Mg7Hg6MoTe13I [R3] / r2SCAN+rVV10 / formation energy: -0.48 eV per atom
LiCuAl [P3m1] / r2SCAN meta-GGA / formation energy: -0.18 eV per atom
intermetallic MoFe$_3$Al$_2$ [P$\bar{3}$m1] / r2SCAN meta-GGA / formation energy: -0.11 eV per atom
barium lanthanum oxide (BaLa$_2$O$_4$) [P1] / HSE06 hybrid DFT / formation energy: -3.22 eV per atom
Cs$_8$Zr$_3$Ti$_{11}$GeTaAsO$_{35}$ [P1] / r2SCAN meta-GGA / formation energy: -2.99 eV per atom
LiCaMgInTe$_4$ [I$\bar{4}$] / r2SCAN+rVV10 / formation energy: -1.01 eV per atom
Hf5Pb2C4 [P-3m1] / r2SCAN meta-GGA / formation energy: -0.82 eV per atom
scandium gallium oxide (Sc$_3$GaO$_6$) [R$\bar{3}$] / r2SCAN meta-GGA / formation energy: -3.40 eV per atom
Rb3TlCu2Nb2O2Te6 [P21] / HSEsol / formation energy: -1.01 eV per atom
CsCuTeS$_3$ [C2/m] / r2SCAN+rVV10 / formation energy: -0.47 eV per atom
BiZnO$_2$F [P4mm] / r2SCAN+D4 / formation energy: -1.83 eV per atom
sodium niobium sulfide (Na$_4$Nb$_2$S$_{11}$) [C2] / r2SCAN meta-GGA / formation energy: -0.93 eV per atom